Crystal	Space group	Method	Result
InBiSr2S5	Cmc21	r²SCAN+rVV10	magnitude of the In quadrupole coupling constant 192 MHz; highest NQR transition frequency for In 30.4 MHz
TiMg3Li2O6	C2/m	DFT (r2SCAN)	density of states effective mass for electrons 2.5 m0; effective density of states at the conduction band edge at 300 K 1e+20 per cm³; splitting between the lowest and second-lowest conduction bands 0.24 eV; effective mass of holes 1.7 m0; mdh* 2.3 m0; NV (300 K) 8.7e+19 per cm³
ordered InBr0.25Cl0.75	Pmn21	r²SCAN+rVV10	formation energy per atom -0.9 eV/atom
ordered Mg1.5Zn0.5Ga	Ibam	DFT (r2SCAN)	interband imaginary permittivity ε″ at 3 eV 13; interband imaginary permittivity ε″ at 5 eV 2.4
TaNi2Te2	Pnma	r²SCAN+rVV10	density of states at the Fermi energy including spin-orbit interaction 0.46 per eV per atom
Al3Zn2Ba2	C2/m	DFT (r2SCAN)	barium electric field gradient (Vzz) -8.13 ×10²¹ V/m²; η of the EFG at Ba 0.43; magnitude of the Ba quadrupole coupling constant 46.4 MHz; highest NQR transition frequency for Ba 23.9 MHz; zinc electric field gradient (Vzz) 5.69 ×10²¹ V/m²; η of the EFG at Zn 0.81
CuNpCl5	C2/c	r²SCAN+U+rVV10	total magnetic moment per atom 0.4 Bohr magnetons per atom
BiMg4CsSb2	P4/mmm	r²SCAN shifted to the HSE06 gap+SOC	index of refraction at 589 nm for light polarized perpendicular to the c-axis 3.59; n (E ∥ c, λ = 589 nm) 3.54
FeSnIrO6	P-31c	r²SCAN+U	magnitude of the O quadrupole coupling constant 5.36 MHz; highest NQR transition frequency for O 1.54 MHz
P4N3Cl11	R3	r²SCAN+rVV10	P 3p electron count per atom (filled states) 1.5; P 3p-band center vs. VBM (occupied states) -6.76 eV; N 2p electron count per atom (filled states) 4.1; N 2p-band center vs. VBM (occupied states) -3.56 eV; Cl 3p electron count per atom (filled states) 5.2; Cl 3p-band center vs. VBM (occupied states) -3.49 eV
KSrAsO4·8H2O	I41md	DFT (r2SCAN)	magnitude of the Sr quadrupole coupling constant 27.1 MHz; highest NQR transition frequency for Sr 4.18 MHz; arsenic electric field gradient (Vzz) 1.53 ×10²¹ V/m²; η of the EFG at As 0.75; magnitude of the As quadrupole coupling constant 11.5 MHz; highest NQR transition frequency for As 6.26 MHz
Ta3SeI7	P63mc	r²SCAN+rVV10	E_hull 0.0 meV atom⁻¹; energy of cohesion 4.07 eV/atom; density 7.37 g/cc; formation energy per atom including spin-orbit coupling -0.607 eV/atom
PdEuSi	P213	DFT (r2SCAN)	closest Pd–Si contact distance 2.33 Å; closest Eu–Pd contact distance 3.22 Å
AuRh5Sc6	Cmmm	DFT (r2SCAN)	density of states at the Fermi energy including spin-orbit interaction 0.50 per eV per atom
PrSI	R-3m	r²SCAN+rVV10	m* of holes parallel to the (001) plane 1.2 m0; effective mass of holes in the c direction 0.63 m0
Gd2SiO4(CO3)	P-1	DFT (r2SCAN)	maximum local spin magnetic moment μ_spin within a sphere 6.88 μB
C1b RhMnSb	-	DFT (r2SCAN)	B0 121 GPa
CuHoGe	P63/mmc	DFT (r2SCAN)	elastic tensor component C11 218 GPa; elastic tensor component C12 66.6 GPa; elastic tensor component C13 62.9 GPa; elastic tensor component C33 118 GPa; elastic tensor component C44 62.4 GPa
Ho7Au2Te2	C2/m	DFT (r2SCAN)	σ_abs/V for a small spherical nanoparticle in water at λ = 400–700 nm 24 μm²/μm³; σ_abs/V for a small spherical nanoparticle in water at λ = 700–1350 nm 6.4 μm²/μm³
CuGdCaTe3	Cmcm	hybrid DFT (HSE06)	calculated minimum direct energy gap 1.41 eV; calculated band-gap energy (incl. SOC) 0.89 eV
CaSe4Br6	P-1	r²SCAN+rVV10	nearest-neighbour spacing d(Se–Se) 2.37 Å; closest Se–Br contact distance 2.56 Å; closest Ca–Br contact distance 2.81 Å
ZnRhY	P-62m	DFT (r2SCAN)	real part ε1 of the complex permittivity for 633 nm light -0.80; ε″(633 nm) 18
AuLa8Ge5	I-4	DFT (r2SCAN)	elastic tensor component C11 88.7 GPa; elastic tensor component C12 41.0 GPa; elastic tensor component C13 31.3 GPa; elastic tensor component C33 86.4 GPa; elastic tensor component C44 20.8 GPa; elastic tensor component C66 15.4 GPa
trigonal yttrium oxyfluoride	-	DFT (r2SCAN)	average Bader volume per Y atom 12.1 Å^3; average Bader volume per O atom 14.5 Å^3; average Bader volume per F atom 12.7 Å^3